DFT results

- α-SiO2(0001) (quartz) with 9.7 geminal Si–OH groups per nm², C atom (bonded to 3 H and In; one of 3 alike) of intact adsorbed InMe3, adsorbate coverage of 0.70 per nm²: r²SCAN ΔSCF on r²SCAN+rVV10 geometries (remark: not checked against measurements) C 1s core-level shift (CLS) referenced to C with 3 H and one In as bonded neighbors in the free TMIn molecule -0.73 eV, initial-state part of the C 1s shift (relative to C bonded to 3 H and In in gaseous InMe3) 0.02 eV, final-state (screening) part of the C 1s shift (relative to C bonded to 3 H and In in gaseous InMe3) -0.75 eV